Calculated properties

Calculations on the etch step CH3F(g) → CH3 (on 1 O) + F (on 1 Ti) (CH3F breaking its C-F bond) on tetragonal SrTiO3(001) exposing a bare TiO2 surface plane (1.21 nm² supercell) with transition-state theory on rev-vdW-DF2//r2SCAN+rVV10 (remark: not checked against measurements) yield a log10 of the reaction rate per free site (s⁻¹) from the gas at 1 Torr and 25 °C of -16.4, a log10 of the reaction rate per free site (s⁻¹) from the gas at 1 Torr and 250 °C of -8.6, a log10 of the reaction rate per free site (s⁻¹) from the gas at 1 Torr and 600 °C of -4.2, a lg(k/s⁻¹) at 25 °C, reactant already adsorbed of -14.3, a lg(k/s⁻¹) at 250 °C, reactant already adsorbed of -2.9 and a lg(k/s⁻¹) at 600 °C, reactant already adsorbed of 3.2.